Relaxed structures from a DFT study of Hg on Zn's site at the threading edge (a-type) dislocation in ZnO (P63mc)

They can include metastable forms and reference structures, such as a clean host or a free molecule. Learned potentials proposed many of the starting structures, and made any amorphous part.

The defect in the dipole's cell (HgO340Zn339, charge -2), relaxed in r2SCAN:
680
Lattice="27.3351 0 0 1.646 28.0585 -0.0001 0 0 10.4225" pbc="T T T"
Zn 6.194 9.219 -0.001
Zn 9.104 9.17 0.006
Zn 19.767 11.282 -0.001
Zn 7.667 12.095 0.005
Zn 6.098 14.906 0.002
Zn 9.222 14.898 0.003
Zn 10.785 17.7 0
Zn 7.655 17.755 0.003
Zn 21.319 19.747 0.104
O 9.124 9.218 1.948
O 6.189 9.259 1.941
O 21.316 14.112 1.95
O 18.276 14.244 1.95
O 24.362 14.226 1.947
O 19.822 17.02 1.931
O 22.81 16.991 1.926
O 16.864 17.332 1.943
O 25.765 17.314 1.939
O 1.437 17.557 1.95
O 24.074 20.15 1.931
O 18.551 20.174 1.935
O 27.079 20.337 1.931
O 15.537 20.352 1.936
O 19.636 0.169 1.972
O 23.026 0.198 1.976
O 16.247 0.254 1.976
O 26.46 0.332 1.976
O 12.822 0.442 1.979
O 2.576 0.516 1.98
O 9.397 0.633 1.986
O 6.004 0.659 1.986
O 17.96 2.916 1.975
O 21.328 2.885 1.974
O 24.713 2.941 1.976
O 14.572 3.033 1.978
O 0.805 3.079 1.978
O 11.142 3.24 1.985
O 4.258 3.288 1.986
O 7.7 3.455 2
O 19.666 5.631 1.974
O 22.996 5.634 1.974
O 16.334 5.704 1.974
O 26.349 5.717 1.974
O 2.411 5.886 1.974
O 12.967 5.857 1.976
O 9.526 6.143 1.99
O 5.876 6.196 1.991
O 21.325 8.43 1.969
O 18.146 8.482 1.968
O 24.509 8.482 1.968
O 15.012 8.628 1.967
O 27.651 8.636 1.965
O 11.969 8.842 1.961
O 3.353 8.871 1.956
O 19.77 11.292 1.962
O 22.872 11.288 1.962
O 16.702 11.441 1.962
O 25.945 11.436 1.96
O 1.62 11.685 1.958
O 13.69 11.671 1.961
O 4.569 11.99 1.951
O 10.743 11.961 1.954
O 7.668 12.112 1.959
O 15.282 14.504 1.955
O 27.355 14.502 1.952
O 12.293 14.748 1.958
O 3.012 14.763 1.955
O 6.095 14.912 1.963
O 9.226 14.906 1.964
O 13.857 17.555 1.953
O 4.52 17.706 1.961
O 10.787 17.702 1.963
O 7.656 17.754 1.966
O 21.33 19.942 1.969
O 2.866 20.469 1.954
O 6.05 20.539 1.964
O 9.25 20.542 1.965
O 12.426 20.476 1.957
O 17.745 22.921 1.969
O 24.822 22.883 1.967
O 14.326 23.132 1.965
O 28.268 23.091 1.962
O 4.307 23.226 1.969
O 10.978 23.248 1.97
O 7.647 23.279 1.972
O 19.587 25.526 1.974
O 22.976 25.503 1.972
O 26.427 25.647 1.969
O 16.143 25.714 1.97
O 2.541 25.83 1.972
O 12.722 25.905 1.975
O 5.956 25.964 1.977
O 9.338 25.99 1.979
O 21.28 22.707 2.298
Zn 26.581 22.157 2.545
Zn 19.636 2.04 2.592
Zn 16.241 2.131 2.593
Zn 23.03 2.073 2.594
Zn 26.455 2.209 2.595
Zn 12.814 2.324 2.596
Zn 2.575 2.398 2.598
Zn 9.378 2.525 2.6
Zn 6.013 2.55 2.601
Zn 17.984 4.782 2.598
Zn 21.331 4.752 2.599
Zn 24.688 4.81 2.599
Zn 0.746 4.949 2.598
Zn 14.62 4.902 2.598
Zn 11.198 5.111 2.601
Zn 4.197 5.159 2.603
Zn 7.697 5.357 2.606
Zn 19.721 7.491 2.606
Zn 22.932 7.496 2.605
Zn 16.535 7.557 2.605
Zn 26.126 7.57 2.604
Zn 1.92 7.701 2.601
Zn 13.415 7.68 2.603
Zn 4.928 7.896 2.6
Zn 10.395 7.862 2.603
Zn 18.189 10.336 2.606
Zn 21.32 10.285 2.606
Zn 24.455 10.336 2.605
Zn 15.116 10.481 2.603
Zn 27.537 10.488 2.602
Zn 3.21 10.719 2.594
Zn 12.107 10.693 2.597
Zn 9.163 11.048 2.614
Zn 6.15 11.082 2.611
Zn 19.754 13.14 2.6
Zn 22.876 13.136 2.599
Zn 16.691 13.294 2.596
Zn 25.952 13.287 2.594
Zn 1.611 13.541 2.592
Zn 13.698 13.529 2.594
Zn 4.599 13.83 2.605
Zn 10.709 13.803 2.606
Zn 7.658 13.947 2.615
Zn 21.308 15.948 2.591
Zn 18.239 16.091 2.584
Zn 24.395 16.07 2.583
Zn 15.28 16.366 2.587
Zn 27.355 16.363 2.585
Zn 3.024 16.616 2.597
Zn 12.276 16.601 2.599
Zn 6.1 16.762 2.609
Zn 9.207 16.755 2.61
Zn 22.778 18.821 2.558
Zn 19.858 18.857 2.564
Zn 16.98 19.198 2.569
Zn 25.644 19.177 2.566
Zn 1.336 19.419 2.582
Zn 13.95 19.417 2.585
Zn 4.472 19.566 2.596
Zn 7.651 19.614 2.602
Zn 10.824 19.562 2.598
Zn 23.099 21.82 2.566
Zn 19.45 21.872 2.571
Zn 15.996 22.179 2.55
Zn 2.642 22.326 2.577
Zn 12.633 22.334 2.581
Zn 5.987 22.405 2.591
Zn 9.308 22.408 2.592
Zn 21.277 24.637 2.603
Zn 17.828 24.794 2.566
Zn 24.727 24.751 2.564
Zn 14.395 25.003 2.583
Zn 28.187 24.96 2.581
Zn 4.275 25.099 2.59
Zn 11.013 25.12 2.593
Zn 7.652 25.151 2.595
Zn 19.572 27.41 2.582
Zn 22.98 27.385 2.582
Zn 26.415 27.523 2.589
Zn 16.142 27.594 2.589
Zn 2.535 27.708 2.592
Zn 5.966 27.845 2.596
Zn 12.716 27.787 2.593
Zn 9.341 27.869 2.599
Zn 7.643 8.361 2.779
O 21.307 15.925 4.546
O 24.408 16.047 4.541
O 18.223 16.064 4.544
O 19.837 18.806 4.511
O 22.789 18.777 4.504
O 16.976 19.178 4.537
O 25.646 19.161 4.532
O 19.637 2.064 4.581
O 23.032 2.099 4.581
O 16.24 2.155 4.582
O 26.457 2.238 4.582
O 12.812 2.346 4.586
O 2.576 2.421 4.587
O 9.381 2.529 4.594
O 6.009 2.554 4.594
O 17.986 4.8 4.579
O 21.331 4.771 4.579
O 24.688 4.831 4.579
O 14.621 4.921 4.581
O 0.745 4.97 4.58
O 11.194 5.129 4.59
O 4.202 5.178 4.59
O 7.701 5.319 4.607
O 19.721 7.498 4.573
O 22.931 7.503 4.573
O 16.536 7.561 4.571
O 26.123 7.577 4.569
O 1.914 7.705 4.563
O 13.416 7.683 4.566
O 4.91 7.897 4.554
O 10.401 7.863 4.56
O 7.632 8.054 4.617
O 18.184 10.33 4.57
O 21.319 10.282 4.57
O 24.459 10.332 4.568
O 15.108 10.472 4.568
O 27.543 10.48 4.566
O 3.217 10.719 4.56
O 12.097 10.689 4.564
O 6.169 11.037 4.558
O 9.14 10.995 4.563
O 19.748 13.127 4.561
O 22.881 13.124 4.56
O 16.676 13.277 4.561
O 25.966 13.273 4.558
O 1.625 13.53 4.561
O 13.682 13.516 4.564
O 4.616 13.808 4.563
O 10.691 13.778 4.566
O 7.658 13.922 4.569
O 15.269 16.348 4.556
O 27.364 16.348 4.553
O 3.036 16.6 4.563
O 12.263 16.583 4.566
O 6.105 16.747 4.571
O 9.202 16.74 4.572
O 1.341 19.403 4.556
O 13.946 19.4 4.559
O 4.475 19.556 4.568
O 7.651 19.606 4.574
O 10.821 19.551 4.57
O 19.399 21.899 4.606
O 23.16 21.859 4.606
O 15.97 22.181 4.555
O 26.61 22.162 4.552
O 2.652 22.33 4.569
O 12.623 22.335 4.572
O 5.989 22.409 4.576
O 9.305 22.41 4.577
O 21.276 24.642 4.625
O 17.813 24.824 4.566
O 24.742 24.786 4.564
O 14.388 25.02 4.576
O 28.194 24.984 4.573
O 4.278 25.116 4.579
O 11.01 25.132 4.58
O 7.652 25.164 4.582
O 19.569 27.434 4.579
O 22.983 27.41 4.578
O 16.137 27.62 4.582
O 26.42 27.554 4.58
O 2.538 27.735 4.582
O 12.714 27.804 4.585
O 5.965 27.862 4.586
O 9.339 27.883 4.588
Zn 21.279 22.702 5.133
Zn 19.635 0.173 5.195
Zn 23.019 0.209 5.194
Zn 16.253 0.263 5.194
Zn 26.456 0.353 5.197
Zn 2.575 0.537 5.2
Zn 12.825 0.457 5.196
Zn 9.4 0.639 5.201
Zn 6.003 0.667 5.202
Zn 17.961 2.922 5.198
Zn 21.325 2.892 5.198
Zn 14.573 3.043 5.196
Zn 24.711 2.953 5.197
Zn 0.805 3.098 5.196
Zn 4.263 3.309 5.196
Zn 11.141 3.254 5.196
Zn 7.7 3.434 5.2
Zn 19.665 5.63 5.199
Zn 22.996 5.636 5.198
Zn 16.33 5.702 5.193
Zn 26.354 5.719 5.191
Zn 2.431 5.89 5.174
Zn 12.954 5.856 5.18
Zn 5.929 6.24 5.152
Zn 9.489 6.163 5.16
Zn 21.325 8.424 5.207
Zn 18.146 8.472 5.206
Zn 24.508 8.474 5.205
Zn 15.014 8.614 5.204
Zn 27.647 8.624 5.203
Zn 11.978 8.833 5.202
Zn 3.34 8.867 5.199
Zn 6.194 9.22 5.211
Zn 9.104 9.17 5.217
Zn 19.767 11.282 5.211
Zn 22.874 11.279 5.21
Zn 16.696 11.43 5.207
Zn 25.95 11.426 5.206
Zn 1.621 11.678 5.2
Zn 13.688 11.662 5.202
Zn 10.73 11.938 5.206
Zn 4.578 11.972 5.204
Zn 7.667 12.095 5.216
Zn 21.316 14.096 5.207
Zn 18.264 14.229 5.202
Zn 24.373 14.214 5.201
Zn 15.273 14.497 5.195
Zn 27.363 14.498 5.193
Zn 12.283 14.736 5.204
Zn 3.02 14.754 5.203
Zn 6.098 14.906 5.213
Zn 9.223 14.899 5.214
Zn 19.805 16.989 5.197
Zn 22.824 16.966 5.195
Zn 16.86 17.335 5.183
Zn 25.766 17.32 5.181
Zn 1.437 17.555 5.197
Zn 13.856 17.551 5.199
Zn 4.518 17.706 5.209
Zn 10.787 17.701 5.211
Zn 7.655 17.755 5.214
Zn 24.057 20.136 5.156
Zn 18.562 20.159 5.161
Zn 27.063 20.343 5.187
Zn 15.551 20.355 5.19
Zn 2.855 20.475 5.2
Zn 6.046 20.547 5.208
Zn 9.254 20.549 5.209
Zn 12.436 20.48 5.202
Zn 17.744 22.942 5.167
Zn 24.822 22.904 5.164
Zn 14.341 23.143 5.188
Zn 28.252 23.107 5.186
Zn 4.299 23.242 5.198
Zn 7.647 23.293 5.203
Zn 10.986 23.261 5.2
Zn 19.581 25.531 5.193
Zn 22.982 25.509 5.193
Zn 16.152 25.727 5.192
Zn 26.417 25.664 5.191
Zn 2.534 25.851 5.196
Zn 12.729 25.918 5.197
Zn 5.953 25.98 5.201
Zn 9.34 26.003 5.202
Zn 21.323 19.66 5.344
O 19.826 17.038 7.146
O 22.807 17.01 7.143
O 16.862 17.332 7.149
O 25.767 17.314 7.146
O 24.082 20.125 7.103
O 18.546 20.15 7.11
O 27.081 20.338 7.148
O 17.723 22.933 7.144
O 24.843 22.894 7.141
O 19.636 0.163 7.185
O 23.024 0.197 7.184
O 16.25 0.253 7.185
O 26.46 0.333 7.186
O 12.822 0.443 7.189
O 2.576 0.516 7.191
O 9.397 0.633 7.196
O 6.004 0.659 7.197
O 17.961 2.915 7.186
O 21.326 2.884 7.186
O 24.713 2.941 7.187
O 14.573 3.033 7.188
O 0.804 3.08 7.189
O 11.142 3.241 7.196
O 4.258 3.288 7.197
O 7.7 3.455 7.211
O 19.666 5.631 7.185
O 22.995 5.634 7.185
O 16.335 5.704 7.186
O 26.348 5.717 7.185
O 2.411 5.886 7.186
O 12.968 5.857 7.187
O 9.526 6.143 7.201
O 5.876 6.196 7.202
O 21.325 8.431 7.18
O 18.146 8.483 7.18
O 24.509 8.483 7.179
O 15.013 8.628 7.178
O 27.65 8.636 7.176
O 11.969 8.842 7.172
O 3.353 8.871 7.167
O 9.124 9.218 7.16
O 6.189 9.259 7.152
O 19.771 11.295 7.174
O 22.871 11.291 7.173
O 16.703 11.443 7.174
O 25.944 11.438 7.172
O 1.62 11.684 7.168
O 13.691 11.671 7.171
O 4.569 11.989 7.162
O 10.743 11.961 7.165
O 7.668 12.112 7.17
O 21.316 14.117 7.161
O 18.278 14.249 7.162
O 24.36 14.231 7.16
O 15.282 14.503 7.164
O 27.355 14.502 7.162
O 12.293 14.748 7.169
O 3.012 14.763 7.166
O 6.095 14.912 7.174
O 9.226 14.906 7.175
O 1.438 17.557 7.161
O 13.857 17.555 7.164
O 4.52 17.706 7.172
O 10.787 17.702 7.174
O 7.656 17.754 7.177
O 21.332 19.967 7.179
O 15.536 20.353 7.152
O 2.867 20.468 7.164
O 6.051 20.539 7.175
O 9.251 20.541 7.176
O 12.425 20.475 7.167
O 21.278 22.722 7.158
O 14.325 23.132 7.17
O 28.269 23.091 7.166
O 4.307 23.226 7.178
O 10.978 23.248 7.18
O 7.647 23.279 7.182
O 19.569 25.525 7.183
O 22.994 25.501 7.183
O 26.429 25.647 7.181
O 16.141 25.715 7.182
O 2.542 25.83 7.183
O 12.721 25.905 7.186
O 5.956 25.964 7.188
O 9.337 25.99 7.189
Zn 23.117 21.827 7.663
Zn 19.437 21.88 7.672
Zn 19.636 2.036 7.804
Zn 16.242 2.129 7.804
Zn 23.029 2.071 7.805
Zn 26.455 2.209 7.806
Zn 12.815 2.324 7.806
Zn 2.575 2.398 7.808
Zn 9.378 2.525 7.81
Zn 6.013 2.55 7.811
Zn 17.985 4.781 7.81
Zn 21.33 4.751 7.81
Zn 24.688 4.81 7.81
Zn 0.745 4.949 7.809
Zn 14.621 4.902 7.808
Zn 11.198 5.111 7.812
Zn 4.197 5.159 7.814
Zn 7.697 5.357 7.816
Zn 19.721 7.492 7.817
Zn 22.931 7.496 7.817
Zn 16.535 7.558 7.816
Zn 26.126 7.571 7.815
Zn 1.919 7.701 7.812
Zn 13.415 7.681 7.814
Zn 4.927 7.896 7.811
Zn 10.395 7.862 7.814
Zn 18.19 10.337 7.817
Zn 21.32 10.286 7.817
Zn 24.455 10.338 7.816
Zn 15.117 10.482 7.814
Zn 27.536 10.489 7.813
Zn 3.21 10.719 7.805
Zn 12.107 10.693 7.807
Zn 9.163 11.048 7.825
Zn 6.15 11.082 7.822
Zn 19.755 13.143 7.811
Zn 22.875 13.139 7.81
Zn 16.693 13.297 7.807
Zn 25.95 13.29 7.805
Zn 1.611 13.541 7.803
Zn 13.698 13.529 7.804
Zn 4.599 13.83 7.817
Zn 10.709 13.803 7.818
Zn 7.659 13.947 7.827
Zn 21.308 15.955 7.799
Zn 18.242 16.099 7.794
Zn 24.392 16.078 7.792
Zn 15.281 16.366 7.797
Zn 27.354 16.363 7.795
Zn 3.025 16.616 7.809
Zn 12.276 16.601 7.811
Zn 6.1 16.762 7.82
Zn 9.207 16.755 7.821
Zn 22.782 18.841 7.798
Zn 19.857 18.876 7.801
Zn 16.982 19.199 7.781
Zn 25.643 19.178 7.778
Zn 1.338 19.418 7.794
Zn 13.95 19.417 7.797
Zn 4.472 19.566 7.807
Zn 7.651 19.614 7.812
Zn 10.825 19.562 7.809
Zn 15.997 22.182 7.765
Zn 26.58 22.159 7.759
Zn 2.641 22.327 7.785
Zn 12.634 22.334 7.789
Zn 5.986 22.405 7.8
Zn 9.308 22.407 7.802
Zn 21.276 24.611 7.76
Zn 24.735 24.744 7.788
Zn 17.82 24.787 7.79
Zn 14.393 25.001 7.792
Zn 28.189 24.958 7.79
Zn 4.276 25.099 7.8
Zn 11.013 25.119 7.803
Zn 7.652 25.151 7.806
Zn 19.571 27.403 7.801
Zn 22.98 27.377 7.802
Zn 26.414 27.523 7.797
Zn 16.143 27.594 7.797
Zn 2.534 27.708 7.802
Zn 5.966 27.845 7.806
Zn 12.717 27.787 7.803
Zn 9.341 27.869 7.81
Zn 7.643 8.361 7.991
O 23.439 21.805 9.648
O 19.833 18.817 9.744
O 22.787 18.792 9.74
O 25.678 19.134 9.745
O 16.941 19.151 9.749
O 19.13 21.844 9.655
O 21.275 24.761 9.749
O 19.637 2.067 9.792
O 23.036 2.107 9.792
O 16.236 2.163 9.793
O 26.46 2.242 9.793
O 2.577 2.424 9.798
O 12.809 2.351 9.797
O 9.379 2.531 9.805
O 6.009 2.556 9.805
O 17.986 4.801 9.791
O 21.331 4.772 9.79
O 24.689 4.834 9.79
O 14.62 4.924 9.792
O 0.746 4.973 9.791
O 11.193 5.13 9.801
O 4.203 5.18 9.801
O 7.701 5.321 9.818
O 19.721 7.498 9.784
O 22.93 7.504 9.784
O 16.536 7.562 9.782
O 26.123 7.578 9.78
O 1.914 7.705 9.774
O 13.416 7.684 9.777
O 4.911 7.897 9.765
O 10.4 7.863 9.771
O 7.632 8.054 9.829
O 18.184 10.329 9.781
O 21.319 10.282 9.781
O 24.458 10.332 9.779
O 15.108 10.471 9.779
O 27.543 10.48 9.777
O 3.218 10.718 9.771
O 12.096 10.688 9.775
O 6.169 11.036 9.769
O 9.14 10.995 9.774
O 19.749 13.126 9.772
O 22.88 13.123 9.771
O 16.677 13.276 9.771
O 25.965 13.271 9.769
O 1.629 13.526 9.771
O 13.679 13.511 9.774
O 4.617 13.807 9.775
O 10.689 13.777 9.778
O 7.658 13.921 9.78
O 21.307 15.924 9.753
O 24.404 16.046 9.751
O 18.226 16.063 9.754
O 15.26 16.337 9.766
O 27.373 16.336 9.763
O 3.04 16.597 9.774
O 12.259 16.58 9.777
O 6.106 16.746 9.782
O 9.201 16.739 9.783
O 1.358 19.398 9.767
O 13.928 19.395 9.769
O 10.815 19.549 9.781
O 4.481 19.555 9.779
O 7.65 19.605 9.784
O 15.915 22.185 9.769
O 26.666 22.166 9.764
O 2.671 22.33 9.777
O 12.604 22.334 9.78
O 5.993 22.409 9.786
O 9.301 22.41 9.787
O 17.799 24.834 9.791
O 24.757 24.796 9.79
O 14.377 25.027 9.786
O 28.205 24.991 9.784
O 4.282 25.119 9.789
O 11.005 25.135 9.791
O 7.651 25.166 9.792
O 22.994 27.43 9.794
O 19.557 27.454 9.794
O 16.13 27.629 9.791
O 26.427 27.564 9.789
O 2.541 27.74 9.792
O 12.71 27.809 9.795
O 5.966 27.864 9.797
O 9.338 27.885 9.799
Hg 21.29 22.501 10.345
Zn 19.635 0.172 10.401
Zn 23.028 0.218 10.406
Zn 16.244 0.272 10.406
Zn 26.461 0.358 10.408
Zn 2.577 0.54 10.411
Zn 12.82 0.462 10.408
Zn 9.397 0.642 10.412
Zn 6.003 0.669 10.414
Zn 17.96 2.922 10.408
Zn 21.326 2.892 10.409
Zn 14.57 3.047 10.407
Zn 24.714 2.957 10.409
Zn 0.807 3.1 10.408
Zn 4.264 3.311 10.407
Zn 11.139 3.257 10.407
Zn 7.7 3.436 10.411
Zn 19.665 5.63 10.41
Zn 22.996 5.636 10.409
Zn 16.33 5.702 10.404
Zn 26.355 5.721 10.402
Zn 2.432 5.891 10.385
Zn 12.952 5.858 10.391
Zn 5.93 6.241 10.363
Zn 9.488 6.164 10.371
Zn 21.325 8.424 10.418
Zn 18.146 8.472 10.417
Zn 24.508 8.474 10.416
Zn 15.014 8.614 10.415
Zn 27.647 8.624 10.414
Zn 11.977 8.833 10.413
Zn 3.34 8.866 10.41
Zn 22.874 11.279 10.421
Zn 16.696 11.428 10.418
Zn 25.949 11.425 10.417
Zn 1.622 11.675 10.412
Zn 13.687 11.658 10.414
Zn 10.73 11.938 10.417
Zn 4.579 11.971 10.415
Zn 21.316 14.098 10.418
Zn 18.265 14.229 10.412
Zn 24.372 14.214 10.411
Zn 15.27 14.489 10.408
Zn 27.366 14.49 10.406
Zn 12.282 14.734 10.415
Zn 3.021 14.752 10.413
Zn 19.81 16.994 10.404
Zn 22.818 16.972 10.401
Zn 16.852 17.314 10.398
Zn 25.775 17.3 10.396
Zn 13.853 17.547 10.409
Zn 1.44 17.551 10.407
Zn 4.52 17.705 10.42
Zn 18.513 20.135 10.393
Zn 24.105 20.112 10.392
Zn 27.081 20.341 10.39
Zn 15.532 20.353 10.393
Zn 2.864 20.477 10.411
Zn 6.048 20.548 10.42
Zn 9.251 20.55 10.421
Zn 12.426 20.481 10.414
Zn 24.892 22.915 10.397
Zn 17.677 22.951 10.398
Zn 28.284 23.116 10.402
Zn 4.309 23.246 10.411
Zn 14.309 23.153 10.404
Zn 7.647 23.295 10.415
Zn 10.976 23.264 10.413
Zn 19.579 25.541 10.395
Zn 22.982 25.518 10.394
Zn 16.138 25.74 10.402
Zn 26.431 25.676 10.402
Zn 2.541 25.858 10.408
Zn 12.721 25.925 10.409
Zn 5.955 25.984 10.413
Zn 9.338 26.006 10.414
